| Compound | Symmetry | System | Theory | Remark | Result |
|---|---|---|---|---|---|
| Si | - | interstitial C paired with a Sn substitutional (C_i–Sn_Si), spin state with total moment 0 μB for defect charge 0 and 1 μB for defect charge -1 | DD-r2SCAN | - | (0/-) defect level above the top of the valence band 1.00 eV; (0/-) defect level below the bottom of the conduction band 0.15 eV |
| polar orthorhombic HfO2 | Pca21, #29 | C substituting for O paired with C substituting for O (CO–CO), charge +4, at a 4-fold site of O, C1 symmetry, local vibrational mode: the 2nd highest of 4 | RPBE at r2SCAN's lattice | its lab check passed, but had no case like this | mode frequency (harmonic) 1076 cm^-1 |
| decomposition of AlH(CH3)2* to Al(CH3)2* + H* on Al/Ni-terminated NiAl(110) preloaded with 3.0 (EtCp)/nm² | - | periodic surface cell of 1.64 square nanometres | harmonic transition-state theory on r2SCAN+rVV10//rev-vdW-DF2 | the same calculation in rev-vdW-DF2 missed its lab check on clean surfaces' barriers; the layer rearranges into a higher form than its reference, and a lower one may exist | log10(kf/s⁻¹) at 200 °C 11.4; log10(kf/s⁻¹) at 300 °C 11.7; log10(kf/s⁻¹) at 400 °C 12.0; log10 of the reverse rate constant in s⁻¹ at 300 °C, per site at unit coverages 11.7 |
| (101) surface of α-cristobalite SiO2 with 4.9 Q³ silanols/nm² | - | band of the Si-H stretch of SiH2 bonded to N and O (2 modes per cell) at the reacting site after the step O-SiMe3* + SiH2(NEt2)2 → O-SiH2(NEt2)* + SiMe3(NEt2) (earlier: SiMe3(NMe2) binds at O-H and loses NMe2 as HNMe2), slab model with a cell area of 1.6 nm² | rev-vdW-DF2 | the product may have lower forms | ⟨d⟩ of the stretching bonds 1.492 Å |
| the reactant complex of the gas-phase protolysis MoCl4 + CH3SH → Mo(CH3S)Cl3 + HCl | - | triplet | PW6B95-D3(BJ)//ωB97X-D3(BJ) | not checked against measurements | ΔH(298 K) relative to separated reactants -70.7 kJ/mol |
| Si2H6 adsorbed at Ni/Si-terminated NiSi(111) with 1.9 nm⁻² of pre-adsorbed dmap | - | 1.54 nm² cell, dmap: 1-dimethylamino-2-propoxide | rev-vdW-DF2 | this method missed its lab check on clean surfaces; an adsorbed state may be short-lived; the layer has a lower arrangement that the search missed; the clean surface's cell may differ in width | ΔΔE_ads vs. clean surface (positive = weaker binding) 0.01 eV |
| amorphous gallium zinc oxide with an atomic Ga:Zn ratio of 5:1 | - | O atom (bonded to 2 Ga and 1 Zn; 3.20 Å from the defect) (the lower in coupling of 2 such) at an O vacancy (charge 0; the missing O was bonded to 2 Ga and 1 Zn; nearest metals Zn at 1.6 Å, Ga at 1.7 Å, Ga at 1.7 Å, Ga at 3.2 Å and Ga at 3.7 Å) | HSE06 on r2SCAN geometries | such values missed their lab check; a learned potential made the glass | nuclear quadrupole coupling constant C_Q of ¹⁷O -6.09 MHz |
| Y-doped polar orthorhombic HfO2 (Pca2₁) with Y on 6.25% of cation sites and charge-compensating vacancies on 1.56% of O sites | - | (111) film, +2% biaxial strain, Hf30Y2O63 SQS cell, homogeneous polarization switching via the tetragonal phase | r2SCAN | the same calculation in r2SCAN+rVV10 missed its lab check; the tetragonal structure is distorted; real films switch at far lower fields | intrinsic switching field from the maximum slope of the energy path, forward 13.7 MV/cm; intrinsic Ec from the steepest slope of the path (backward) 9.9 MV/cm |
| AlN | - | Zn substituting for Al paired with Be substituting for Al (ZnAl–BeAl), most stable configuration of each charge state | r2SCAN | not checked against measurements | relaxation volume in charge state -1 with the Fermi level at the valence band maximum -0.7 Å^3; relaxation volume of the defect with charge -1, electron chemical potential at the CBM -7.4 Å^3; slope of defect formation energy vs. (001) biaxial tensile strain, charge state -1, Fermi level at VBM -128 meV/%; dE_f/dε for uniaxial stress ∥ [100] (ε > 0 in tension, q = -1, EF = E_VBM, min. over orientations) -47 meV/%; maximum strain derivative of the defect formation energy over orientations, uniaxial tension along [100], charge state -1, Fermi level at the VBM -44 meV/% |
| GaAs | - | Pt substituting for Ga (PtGa), charge +1, spin 1, about Cs symmetry, nucleus: As with 4 Ga at 2.45 to 2.46 Å, 6.16 Å from the atom with the most spin, mean of 2 alike | PBEsol on HSE06 geometries | the ground state is unsure; sensitive to the k-mesh; rough, as it's sensitive to the k-mesh | eQV_zz/h at the ⁷⁵As nucleus 8.72 MHz |
| H transfer from adsorbed H2O2 to the surface, leaving adsorbed OOH, on Rh(111) already bearing 1.9 MeCp ligands per square nanometer | - | periodic surface cell of 1.57 square nanometres | optB88-vdW//rev-vdW-DF2 | the same calculation in rev-vdW-DF2 missed its lab check on clean surfaces' barriers; the clean surface's value is doubtful; the clean surface's cell may differ in width | coverage-induced shift of the transition-state energy from its clean-surface value, both relative to the gas phase -0.08 eV |
| diffusion of the pair of substitutional B and a vacancy on Si sites along the Σ11 (113)[1-10] symmetric tilt grain boundary in fluorite CoSi2 | - | - | PBEsol | not checked against measurements; a lower path may exist | migration barrier Em, [1-10] direction 2.01 eV; migration barrier Em, [33-2] direction 2.58 eV; excess migration barrier over bulk for the easiest direction 0.51 eV; migration barrier in the easiest direction minus the bulk's, plus the segregation energy -1.80 eV |
| CH3 on chd-precovered Ru(10-15) (1.2 chd/nm²) | - | 1.69 nm² cell, chd: 1,3-cyclohexadiene | rev-vdW-DF2 | this method missed its lab check on clean surfaces | chemisorption or physisorption energy (negative if bound) -2.46 eV |
| 4H-SiC | P63mc, #186 | F substituting for C paired with As substituting for Si (FC–AsSi), 4H polytype, charge state 0, Si site: 4 C neighbours at 1.89–1.90 Å, C site: 4 Si neighbours at 1.89 Å | r2SCAN | - | Bader charge of one C atom 2.9 Å from the defect center (lower value of the 2 types at that distance) -2.75 e; net Bader charge of one carbon atom located 2.9 Å from the center of the defect, for the higher-valued of 2 kinds of site there -2.32 e; Bader charge on a single C atom at 3.0 Å from the defect centre -2.75 e; Bader charge on a single C atom at 3.3 Å from the defect centre -2.64 e; Bader charge on a single Si atom at 3.4 Å from the defect centre 2.72 e; Bader charge on a single Si atom at 3.5 Å from the defect centre 2.72 e |
| amorphous InGaZnO_x (In/Ga/Zn molar ratio 5/1/3) | - | In atom (bonded to 5 O; 3.30 Å from the defect) at an O vacancy holding one H (charge -1; as H on metal; the missing O was bonded to 2 In and 2 Zn; nearest metals Zn at 1.7 Å, Zn at 2.0 Å, In at 2.3 Å, In at 2.4 Å and Ga at 3.5 Å) | LAK on r2SCAN geometries | such values missed their lab check, which had only other elements; a learned potential made the glass; it may ionize in a larger cell; metals trap two of the electrons, and in HSE06 such forms are almost never as stable as charge +1 | ¹¹⁵In NQCC (C_Q) 233 MHz |
| bare GaN(11-20) | - | reaction Mg(C5H5)2(g) → MgC5H5* + C5H5* (dissociative adsorption; MgC5H5 goes to the Ga atom and C5H5 to the N atom) at two top atoms that face each other across a trough (bare Ga and bare N), 1.14 nm² simulation cell | ωB97M-V//r2SCAN+rVV10 | r2SCAN+rVV10 missed its lab check on barriers; a higher saddle may lie on the way; a lower path may exist; crowded by its periodic images; one fragment hasn't reached its own site; the saddle covers only a later part of the step; the saddle covers only part of the step | activation energy of the reverse reaction 1.90 eV |
| hydrogen-passivated Si0.5Ge0.5(100)-2×1 surface (one H on each dimer atom) | - | surface Si atom (bonded to H, Si and Ge, and to N of the adsorbate; level with the adsorbate-free surface's top heavy atom) beside reacted Al(NMe2)3 (inserted into a surface Ge-Si bond), at a coverage of 0.82/nm² | r2SCAN ΔSCF on r2SCAN+rVV10 geometries | its lab check passed, but had no case like this; one random arrangement of the alloy; other products may be lower | Si 2p3/2 binding energy (referenced to the vacuum level of the adsorbate-free surface, calibrated to one measured line) 105.01 eV; ΔBE(Si 2p3/2) vs. the substrate peak 1.06 eV; initial-state Si 2p3/2 chemical shift referenced to the substrate signal 0.62 eV; final-state (screening) contribution to the Si 2p3/2 binding energy shift from the substrate line 0.44 eV |
| amorphous Si3N4 with 4.3 NH2 and 4.3 NH per nm² | - | etch step (*N)3Si(NH2) + HF(g) → (*N)2SiF(NH2) + *NH (HF breaking the Si-N back bond), at the Si that starts bonded to N at 1.73, N at 1.73, N at 1.79 and N at 1.79 Å, whose 1.79 Å bond breaks, 1.16 nm² cell | rev-vdW-DF2//r2SCAN+rVV10 | not checked against measurements; one patch of a glass that a learned potential made; one site of one small amorphous model; the surface is metastable, as it has a lower form | energy change on adsorption of the intact reactant (negative if bound) -0.97 eV |
| manganese replacing aluminum at a Σ9 (221)/[1-10] symmetrical tilt grain boundary in RuAl with the CsCl structure | - | solute concentration per unit boundary area: 1.25 nm⁻² | r2SCAN | the solute's site lies off the boundary plane | nearest-neighbor Mn-Ru distance (shortest) 2.51 Å; nearest-neighbor Mn-Al distance (shortest) 2.71 Å; QTAIM (Bader) atomic charge of the Mn solute 0.69 e; grain boundary expansion relative to the clean boundary, measured along the boundary normal 0.00 Å; manganese solute magnetic moment 3.32 μB |
| product complex of the gas-phase ligand exchange Ni(dmap)2 + Si2H6 → NiH(dmap) + CH3N(CH3)CH2CH(CH3)OSiH2SiH3 | - | singlet; dmap: 1-dimethylamino-2-propoxide | ωB97X-D3(BJ) | - | Si–O distance (bond formed in the reaction) 1.65 Å; Mayer bond index of the Si-O bond that the reaction creates 1.09 |
| monoclinic Ga2O3 | - | Zn substituting for Ga paired with Hf substituting for Ga (ZnGa–HfGa), charge +1, spin 1/2, on the Ga site with 4 O at a mean 1.84 Å and the Ga site with 6 O at a mean 2.00 Å, about C1 symmetry, nucleus: Ga with 4 O at 1.83 to 1.88 Å, 3.26 Å from the atom with the most spin | HSE06 | - | ⁶⁹Ga quadrupole coupling constant 20.6 MHz; quadrupolar asymmetry parameter ηQ 0.78; Voronoi atomic spin population ρ -0.003 electrons; integrated s spin density inside the atomic PAW sphere -0.002 electrons; Np↑ − Np↓ in the atom's PAW sphere -0.003 electrons; d-projected spin magnetization within the atom's PAW sphere 0.001 electrons |
| amorphous indium zinc oxide with an atomic In:Zn ratio of 1:1 | - | Zn atom (neighbours O at 1.92, 1.95 and 1.99 Å; H at 1.62 Å; nearest metal Zn at 2.92 Å; 1.62 Å from the defect) at an O vacancy holding two H (charge 0; as two H on metals; the missing O was bonded to 3 In and 1 Zn; nearest metals Zn at 1.9 Å, In at 2.1 Å, In at 2.2 Å, In at 2.8 Å and In at 3.0 Å) | r2SCAN | not checked against measurements; a learned potential made the glass; with the core hole its sign may differ | Zn 1s BE shift (initial state only) vs. mean Zn BE of the defect-free film 0.72 eV; change in the atom's initial-state Zn 1s binding energy on introducing the defect 0.51 eV |
| Lu-doped polar orthorhombic Hf0.5Zr0.5O2 (Pca2₁) with Lu on 6.25% of cation sites and charge-compensating vacancies on 1.56% of O sites | - | (001)-oriented film at +2% biaxial strain, single Hf15Zr15Lu2O63 special quasirandom structure, lowest unconstrained polarization-switching path found for 32 formula units | LDA | not checked against measurements; the path passes a structure below both polar states | ferroelectric switching barrier 17.1 meV per formula unit |
| (-111) face of β-ZrF4 | - | ligand transfer F* + HCOOH → HCOO* + HF, which hands HCOO to a top Zr atom (originally bonded to 6 F), in-plane supercell area: 1.80 nm2 | RPBE//r2SCAN+rVV10 | not checked against measurements | energy of adsorption before the reaction step (negative if bound) -0.20 eV; ΔE_rxn (separated reactants → adsorbed products, before desorption) 0.90 eV; reaction energy from the separated reactants to the separated products, in the surface's lowest form found 0.72 eV |
| isolated Co adatom on Al(111) under 1.5% biaxial tensile strain | - | - | r2SCAN+rVV10 | this method missed its lab check on metal adatoms; functionals disagree on its spin; one such structure, met by chance | adsorption energy from the isolated gas-phase atom, surface-incorporated or rearranged configuration -4.869 eV |
| *NH3 → *NH2 + *H on N(CH3)2*-precovered Mo(321), 3.6 N(CH3)2* nm⁻² | - | periodic surface cell of 1.11 square nanometres | harmonic transition-state theory on RPBE//rev-vdW-DF2 | - | log10(kf/s⁻¹) at 200 °C 6.6; log10(kf/s⁻¹) at 300 °C 7.6; log10(kf/s⁻¹) at 400 °C 8.3; log10 of the reverse rate constant in s⁻¹ at 300 °C, per site at unit coverages -2.8 |
| rhombohedral Bi2Se3 | - | interstitial Ar (Ar_i) | DD-RSH-CAM | the carriers may be the host's own; a charge may not be stable; a lower state may be missing; the guest may have taken a host atom's site; spin-orbit coupling matters here, and is left out; this method missed its lab check | (2+/0) defect level above the top of the valence band 0.13 eV; (2+/0) defect level below the bottom of the conduction band 0.62 eV |
| bare Ta(110) surface | - | O atom (bonded to H and C, and to 2 Ta of the surface) of intact adsorbed EtOH, at a coverage of 0.81/nm² | RPBE ΔSCF on r2SCAN+rVV10 geometries | at best metastable, as a reacted form is lower | EB(O 1s) (EF = 0, calibrated to one experimental line) 533.72 eV |
| Re_2 on monolayer h-BN | - | lowest-energy geometry found, no chemical reaction with the support | PBEsol | the same calculation in r2SCAN+rVV10 missed its lab check | binding energy per atom relative to isolated adatoms (positive = bound) 2.79 eV; energy to remove one atom from the cluster as an isolated adatom 5.57 eV; per-atom energy with the bulk metal as zero 5.90 eV; Eb = (E_slab + n E_atom − E_cluster/slab)/n 2.89 eV |
| bare α-Al2O3(0001) | - | gain peak (mostly the antisymmetric deformation of CH3 bonded to Si; the 3rd highest in wavenumber of 3 such) in the infrared difference spectrum (after less before, reacting groups only, field normal to the surface, 20 cm-1 line width) of the step SiMe3Cl → SiMe3* + Cl*, 1.4 nm² cell | r2SCAN+rVV10 | such values missed their lab check in r2SCAN+rVV10; other bonds also changed, which the equation doesn't show; the product may have lower forms | harmonic normal-mode frequency 1425 cm^-1 |
| bare RuO2(110) | - | ordered monolayer of the alcohol C4H10O (R-OH → RO* + H*, R = butyl, H* on a surface anion) | r2SCAN+rVV10 on rev-vdW-DF2 geometries | not checked against measurements; r2SCAN+rVV10's magnetism here may be an artefact; a small difference, which magnifies errors; at one density or more, without spin, though the layer may be magnetic | differential reaction energy per molecule from 2.55 to 3.40 molecules/nm² (negative = favorable) -1.1 eV |
| P63mc phase of ZnO incorporating 1.2×10²¹ Re atoms per cm³ in place of 2.78% of its Zn atoms | - | periodic array of neutral dopants, undoped r2SCAN lattice, site symmetry 1, no SOC | LAK on r2SCAN geometries | not checked against measurements; another form is close in energy, and other methods may prefer it | minority-channel Re d-level centroid in the conduction band, E − E_VBM 3.83 eV; bottom of the minority-spin Re d level in the conduction band above the valence band edge 3.10 eV; top of the minority-spin Re d level in the conduction band above the valence band edge 4.78 eV; filling of the minority-spin CB level with Re d character 0.0 %; Re-projected weight of the minority-spin Re d level within the conduction band 56 % |